DFT results

compound, system, method, remark, result
amorphous SiO2 with 4.1 OH per nm², "reaction OH* + FC6H4NH2 → C6H5FN* + H2O, 1.45 nm² cell", r2SCAN+rVV10, one patch of a glass that a learned potential made; the slab has a lower form, newly formed Si-N bond length in the product 1.70 Å
the reaction Ru(EtCp)2* + O* → Ru(EtCp)* + cyclo[C(CH2CH3)(O)CHCHCHCH]* on Ru(10-15), -, harmonic transition-state theory on r2SCAN+rVV10//rev-vdW-DF2, "the same calculation in rev-vdW-DF2 missed its lab check on barriers; a much lower path may exist; only an estimate, as no saddle converged", "log10 of the site-normalized forward rate constant in s⁻¹ at unit coverages, 200 °C -6.2; log10 of the site-normalized forward rate constant in s⁻¹ at unit coverages, 300 °C -3.0; log10 of the site-normalized forward rate constant in s⁻¹ at unit coverages, 400 °C -0.8; log10(k_rev/s⁻¹) at 300 °C, per site at unit coverages -9.2"
a-Si3N4 surface bearing 4.3 NH2 groups and 4.3 NH groups per nm², "RuO4 adsorbed on a full inhibitor layer of butanoic acid (bound by nPrCOOH + NH2* → C4H7O2* + NH3; 4.3 per nm²), less one molecule per cell,, surface cell area 1.16 nm²", transition-state theory on HSE06-D3(BJ)//r2SCAN+rVV10, not checked against measurements; its electronic state is in doubt; one patch of a glass that a learned potential made; the slab has a lower form; with estimated vibrations, "Arrhenius E_des for intact molecular desorption at 250 °C 0.27 eV; log10[k_des,mol (s⁻¹)] at 150 °C 12.1; log10[k_des,mol (s⁻¹)] at 250 °C 12.8"
S solute at the Σ5(210)[001] STGB in fcc Ir, Γ = 1/0.83 atoms/nm², RPBE, only its sign in r2SCAN was checked against measurements; the fracture surfaces are metastable, "ΔW_sep per solute atom (Rice-Wang), solute at the most stable site of either fracture surface, negative for embrittlement -3.37 eV"
amorphous InGaZnO4 of low density (5.24 g/cm³), "O atom (bonded to 1 In, 1 Ga and 1 Zn; 3.31 Å from the defect) at an O vacancy holding one H (charge +1; as H on metal; the missing O was bonded to 1 In, 1 Ga and 1 Zn; nearest metals Zn at 1.8 Å, In at 2.0 Å, Ga at 2.8 Å, Zn at 3.0 Å and Zn at 3.3 Å)", r2SCAN meta-GGA, "not checked against measurements; a learned potential made the glass; the structure isn't a minimum in HSE06; without the cell's charged background, about 0.2 eV higher per unit of positive charge; with the core hole its sign may differ", initial-state O 1s core-level binding energy shift relative to the O average in the defect-free film -0.78 eV; initial-state O 1s core-level shift (CLS) from the same atom's binding energy in the pristine structure -0.08 eV
Mn at the Σ5 (310)[001] symmetric tilt grain boundary in bcc Mo, "substituting for Mo, 1.27 solute atoms per nm²", LDA + Landauer transport, the same calculation in r2SCAN missed its lab check on pure metals' clean boundaries; the functionals differ widely on the added resistance; what a magnetic solute adds depends strongly on the functional; the functionals differ on the solute's moment; may not be converged, change in specific resistance relative to the clean grain boundary 0.033 fΩ m²; specific resistance 0.663 fΩ m²; mean electron reflection probability 45.9 %; Landauer conductance per unit area 0.6923 ×10¹⁵ S/m²
splitting of surface-bound CHNH2 into surface-bound CNH2 and one hydrogen adatom on the (001) face of beta-Mo2N terminated by molybdenum and nitrogen, -, optB88-vdW//rev-vdW-DF2, the same calculation in rev-vdW-DF2 missed its lab check, transition-state energy relative to the adsorbed reactant 0.31 eV
the gas-phase dissociation Si(OMe)3 → Si(OMe)2 + OCH3, -, ωB97M-V//ωB97X-D3(BJ), not checked against measurements, BDE at 0 K 2.60 eV